crystal, space group, theory, result
rocksaline MgMoN2, -, r2SCAN, net spin moment 0.00 μB/atom
Rb2SnI2Br4, I4/m, r2SCAN+rVV10, density ρ 4.40 g/cm³; E_hull (compound itself excluded from the hull) 9 meV/atom; cohesive energy per atom 2.81 eV per atom
Ca3Be3W2O12, Ia-3d, r2SCAN, density ρ 5.60 g/cm³; E_hull (compound itself excluded from the hull) 45 meV/atom; cohesive energy per atom 6.29 eV per atom
ZrNbN2, R-3m, r2SCAN, E_f -1.53 eV per atom
Bi2InS4Cl, C2/m, "r2SCAN, averaged at 300 K", average effective mass of holes 0.77 mₑ
Ca2HfTaN4, R-3m, r2SCAN, E_f -1.62 eV per atom
NaIn(OH)4, P1, HSE06, theoretical minimum direct band gap 4.89 eV
lead hafnate, R3c, DD-r2SCANH with spin-orbit coupling, DD-r2SCANH minimum direct gap minus fundamental gap 0.00 eV